Simulation summary

compound, space group, case, functional, remark, result
Ta8Cu, I4/mmm, -, PET-OMat-S (machine-learned potential), -, min. optical phonon freq. at Γ (imag. as negative) 73.96 cm⁻¹
ordered Mg0.2Cd0.8S0.2Se0.8, R3m, on the lattice of MgZn4SSe4, r²SCAN, -, min. optical phonon freq. at Γ (imag. as negative) -30.54 cm⁻¹
Mo5TaV2, I4/mmm, -, HSE, -, min. optical phonon freq. at Γ (imag. as negative) 144.3 cm⁻¹
NbRuSi, P-6m2, on the lattice of NbRuGe, GGA-PBEsol, -, min. optical phonon freq. at Γ (imag. as negative) 127.5 cm⁻¹
SrZn5, P6/mmm, -, r²SCAN, -, min. optical phonon freq. at Γ (imag. as negative) 57.48 cm⁻¹
InNi5, P-62m, -, GGA-PBEsol, -, min. optical phonon freq. at Γ (imag. as negative) 132.2 cm⁻¹
AgAlS2, P3m1, -0.5% biaxial strain in the (10-10) plane, PET-OMAD-S (machine-learned potential), -, min. optical phonon freq. at Γ (imag. as negative) 44.58 cm⁻¹
wurtzite GaAs, P63mc, -, GGA-PBEsol, -, min. optical phonon freq. at Γ (imag. as negative) 52.93 cm⁻¹
NbIr, P4/mmm, "-1.5% uniaxial strain along [100], other dimensions held", GGA-PBEsol, -, min. optical phonon freq. at Γ (imag. as negative) 157.3 cm⁻¹
Br2Ti, R3m, on the lattice of TiCl2, HSE06+D3, -, min. optical phonon freq. at Γ (imag. as negative) 145.0 cm⁻¹
CuS4V2, Imm2, at 20 GPa, r²SCAN, -, min. optical phonon freq. at Γ (imag. as negative) 52.45 cm⁻¹
LuO4Sb, P2/c, -, r²SCAN, -, min. optical phonon freq. at Γ (imag. as negative) 103.9 cm⁻¹
AgW3, Immm, -, PET-OMat-S (machine-learned potential), -, min. optical phonon freq. at Γ (imag. as negative) 83.92 cm⁻¹
IrLa6O12, R-3, +2.4% uniaxial strain along [0001], MACE-MPA-0+D3(BJ) (machine-learned potential), -, min. optical phonon freq. at Γ (imag. as negative) 83.66 cm⁻¹
Hf3ZrTi2Au3Cu3, Cmm2, "+2.4% uniaxial strain along [001], other dimensions held", GGA-PBEsol, -, min. optical phonon freq. at Γ (imag. as negative) 52.90 cm⁻¹
CuMg4Rh, I422, +2.25% shear strain between [110] and [001], PET-OMat-S (machine-learned potential), -, min. optical phonon freq. at Γ (imag. as negative) 108.8 cm⁻¹
pyrite-type MgO2, -, -3% biaxial strain in the (001) plane, GGA-PBEsol, -, min. optical phonon freq. at Γ (imag. as negative) 207.1 cm⁻¹; directionally averaged lattice thermal conductivity κL at 300 K 35.81 W/mK; direction-averaged lattice contribution to the thermal conductivity at 300 K with every element isotopically pure 37.57 W/mK
BiCa2O6Sc, R3, +2.25% shear strain between [0001] and [11-20], GGA-PBEsol, -, min. optical phonon freq. at Γ (imag. as negative) 169.2 cm⁻¹; average high-frequency dielectric constant 4.941; polarization-averaged long-wavelength refractive index 2.223
BaGe2, P-3m1, on the lattice of BaSi2, DFT-LDA, -, min. optical phonon freq. at Γ (imag. as negative) 123.4 cm⁻¹
Ca3GeF2, Cmcm, -, r²SCAN, -, min. optical phonon freq. at Γ (imag. as negative) 63.40 cm⁻¹; average high-frequency dielectric constant 8.794; polarization-averaged long-wavelength refractive index 2.966
CaCd2Hg2S5, Imm2, -, HSE, -, min. optical phonon freq. at Γ (imag. as negative) 25.97 cm⁻¹
CuMgRbSe2, P2/c, on the lattice of KMgCuSe2, r²SCAN, -, min. optical phonon freq. at Γ (imag. as negative) -41.54 cm⁻¹; average high-frequency dielectric constant 4.459; polarization-averaged long-wavelength refractive index 2.112
ZrSn2Te6, P-31m, -, r²SCAN+rVV10, doubtful: it relaxed to a cell whose proportions differ from the given one's by over 8%, min. optical phonon freq. at Γ (imag. as negative) 19.06 cm⁻¹
Se3Sr2, I4_1md, at 2 GPa, GGA-PBEsol, -, min. optical phonon freq. at Γ (imag. as negative) 25.66 cm⁻¹